HSE06 hybrid DFT predicts that LaPd2SbAs (P4/nmm) has a volume of 21.1 Å³/atom. r2SCAN meta-GGA gives Ni$_{3}$AuSn$_{2}$ (#194) a density of 10.24 g/cm³, a mean distance to the nearest neighbour of 2.582 Å, a lattice constant a of 5.101 Å and a lattice constant c of 8.789 Å. rev-vdW-DF2 gives alpha-nitrogen (#205) (uniaxial [110] strain of -3.6%) an energy relative to the unstrained cell of 0.145 meV/atom and a uniaxial stress, positive in tension of -0.097 GPa. DFT (PBEsol) predicts that Sc$_{2}$O$_{2}$Se (#71) has a hole mass (harmonic mean over directions) of 1.130 m_e. DFT-LDA predicts that arsenic (As) (#221) has a bulk modulus of 86 GPa. When As (R-3m) is measured, the bulk modulus is 63.1 GPa (298 K). PET-OMAD-S (machine-learned potential) gives SnGe$_{3}$C$_{6}$ (#119) a bulk modulus of 176 GPa. WC predicts that HfTi$_{3}$Ge$_{4}$ (#47) has a density of states within about 0.2 eV of the Fermi level of 0.527 states/eV per atom. r2SCAN meta-GGA predicts that Mg$_{2}$ZnCdO$_{4}$ (#12) has a density of 5.792 g/cm³, a mean distance to the nearest neighbour of 2.114 Å, a lattice constant a of 10.26 Å, a lattice constant b of 3.071 Å, a lattice constant c of 5.363 Å and a β of the conventional cell of 99.83 °.